Computed values

At the PBEsol+DMFT level, Co4Ir3 in R3m, rhombohedral shows a largest lasting moment of a d shell in the paramagnet of 0.893 μB and a largest instantaneous moment of a d shell of 1.659 μB.
At the PBEsol+DMFT level, Mg3MnN3 in Cmcm shows a largest lasting moment of a d shell in the paramagnet of 2.283 μB and a largest instantaneous moment of a d shell of 2.676 μB.
According to optPBE-vdW, the (11-20) AlMg2Pt surface in P6_3/mmc, hexagonal (t_film = 10.9 Å) has a work function of 4.3 eV.
At the MACE-MPA-0+D3(BJ) (machine-learned potential) level, La3N2O3Sc in Cm, monoclinic shows a volume of 17 Å³/atom.